| crystal | system | functional | remark | quadrupole coupling eQVzz/h of ⁹¹Zr [MHz] | field-gradient asymmetry η | net spin on the atom (in its Voronoi cell) [electrons] | net s spin on the atom (in its PAW sphere) [electrons] | net d spin on the atom (in its PAW sphere) [electrons] |
|---|---|---|---|---|---|---|---|---|
| monoclinic ZrO2 | Nb-for-Zr substitution paired with the F interstitial, charge +1, spin 1/2, about C1 symmetry, nucleus: Zr with 7 O at 2.07 to 2.29 Å and 1 F at 2.25 Å, 2.22 Å from the atom with the most spin | HSE06 hybrid DFT | a lower, rearranged state exists | 25.6 | 0.39 | -0.003 | -0.001 | -0.003 |